{"formula": "monoclinic InGaZnO4", "sg": "P2/m", "case": "N-vacancy pair (N_O–V_In), Ga and Zn ordered in rows, charge 0, spin 1, on the In site with 6 O at a mean 2.19 Å and the O site with 1 Ga and 3 In at a mean 2.15 Å, about C1 symmetry, nucleus: Zn with 4 O at 1.94 to 2.19 Å and 1 N at 2.13 Å, 2.13 Å from the atom with the most spin", "xc": "DFT-HSE06", "⁶⁷Zn quadrupolar coupling constant C_Q [MHz]": 12.2, "nuclear quadrupole coupling asymmetry η": 0.16, "Voronoi spin population of the atom [electrons]": 0.054, "s contribution to the site's PAW-sphere spin magnetisation [electrons]": 0.012, "PAW-sphere p spin population of the atom [electrons]": 0.019, "d-orbital spin population in the atom's PAW sphere [electrons]": 0.018}
{"formula": "diamond cubic Si", "sg": "Fd-3m", "case": "Hf interstitial, charge +2, spin 1, about C3v symmetry, nucleus: Si with 4 Si at 2.33 to 2.44 Å and 1 Hf at 2.56 Å, 2.56 Å from the atom with the most spin", "xc": "PBEsol on HSE06 geometries", "remark": "the ground state is unsure", "Voronoi spin population of the atom [electrons]": 0.066}
{"formula": "bare Ru(0001)", "case": "reaction [C2H3O2]* + HfCp(OMe)3 → OMe* + [C2H3O2]Hf(C5H5)(OMe)2* (HfCp(OMe)3 = (cyclopentadienyl)trimethoxohafnium) at a full inhibitor layer of acetic acid (bound by AcOH → C2H3O2* + ½ H2; 7.6 per nm²), less one molecule per cell,, 1.57 nm² cell, gas at 10 Pa", "xc": "transition-state theory on rev-vdW-DF2//r2SCAN+rVV10", "remark": "not checked against measurements; from a constrained structure, not a true saddle; with estimated vibrations", "log10 of the rate constant from the adsorbed state in s⁻¹ at 250 °C": -0.9}
{"formula": "cubic Pt", "sg": "Fm-3m", "case": "substitutional La on the Pt site at the (111) intrinsic stacking fault", "xc": "DFT-r2SCAN", "remark": "not checked against measurements", "segregation energy at the site closest to the fault plane (negative = bound) [eV]": -0.519}
{"formula": "polar orthorhombic (Pca21) HfO2 with Si on 3.12% of the cation sites and uncompensated vacancies on 3.12% of the O sites", "case": "stress-free, one quasi-random Hf31SiO62 cell, single domain, axis 1 the long one and 3 along the polarization as counted from fluorite", "xc": "DFT-HSE06", "remark": "not checked against measurements", "C44 [GPa]": 93, "C55 [GPa]": 83, "C66 [GPa]": 117}
{"formula": "clean (110) surface of tungsten", "case": "surface W atom (bonded to 10 W, and to N of the adsorbate; 0.1 Å above the adsorbate-free surface's top heavy atom; one of 2 alike) beside intact adsorbed N2H4, coverage 0.88 per nm²", "xc": "PBEsol ΔSCF on r2SCAN+rVV10 geometries", "remark": "its lab check passed, but had no case like this", "binding energy of the W 4f7/2 photoemission line (zero at the Fermi level, calibrated using one measured line) [eV]": 31.27, "W 4f7/2 binding energy shift relative to the substrate peak [eV]": -0.12}
{"formula": "non-crystalline In–Ga–Zn oxide with [In]:[Ga]:[Zn] = 1:2:1", "case": "O atom (bonded to 1 In and 3 Zn; 2.95 Å from the defect) at interstitial H (charge -1; as a hydroxyl; nearest metals Zn at 2.3 Å, Zn at 2.4 Å, Ga at 2.5 Å, In at 2.7 Å and In at 3.0 Å)", "xc": "LAK on r2SCAN geometries", "remark": "such values missed their lab check; a learned potential made the glass; metals trap two of the electrons, and in HSE06 such forms are almost never as stable as charge +1", "electric quadrupole coupling constant C_Q of the O-17 nucleus [MHz]": -1.53}
{"formula": "gas-phase reaction InH2(NH2) → InH2 + NH2", "xc": "PBE0-D3(BJ)", "d(In-N) to the leaving ligand in the reactant [Å]": 2.009, "cumulative Wiberg-Mayer bond order of the leaving ligand to the remaining fragment": 1.03, "relaxed bond stiffness (inverse compliance) of the bond being cleaved [N/m]": 306, "q_Bader(LG), reactant (LG = leaving group) [e]": -0.56, "D_e (frozen fragment geometries) [kJ mol⁻¹]": 337}
{"formula": "amorphous Si36F8O68 representing fluorosilicate glass (SiOF) with 7 at.% F", "case": "one Cl2 molecule, at one cell's lowest site, centred 2.72 Å from the nearest atom of the undisturbed glass, closest contact Cl to O 2.97 Å", "xc": "rev-vdW-DF2 on r2SCAN+rVV10 geometries", "remark": "not checked against measurements; the glass is a bond-switching model", "energy of solution from the gas phase (negative if energetically favourable) [eV]": -0.44}
{"formula": "4H-SiC", "case": "substitutional Fe on the Si site, 4H polytype, charge +1, spin 3/2, on the hexagonal site of Si, about C3v symmetry, nucleus: Si with 4 C at 1.87 to 1.89 Å, 3.13 Å from the atom with the most spin, mean of 3 alike", "xc": "DD-PBE0 on HSE06 geometries", "remark": "the ground state is unsure", "Voronoi spin population of the atom [electrons]": 0.022}
{"formula": "isolated neutral He–F diatomic system", "case": "lowest electronic state found, classical scattering by the repulsive part of the potential, by centre-of-mass energy", "xc": "scalar-relativistic r2SCAN", "remark": "not checked against measurements", "momentum-transfer cross section at 100 eV [Å²]": 0.595, "momentum-transfer cross section at 300 eV [Å²]": 0.272, "momentum-transfer cross section at 1000 eV [Å²]": 0.0911, "momentum-transfer cross section at 3000 eV [Å²]": 0.0245}
{"formula": "HCOOH* dissociation to CHOH* + O* on Cl/Mo(110) with 5.3 Cl atoms/nm²", "case": "1.12 nm² cell", "xc": "rev-vdW-DF2", "remark": "not checked against measurements; the layer rearranges into a higher form than its reference, and a lower one may exist", "reaction energy at infinite separation of the adsorbed species [eV]": -0.98}